First-principles data

InAl$_{2}$GaAs$_{3}$Sb (Cm) was studied in DFT-PBEsol, where its theoretical band gap equals 0.52 eV.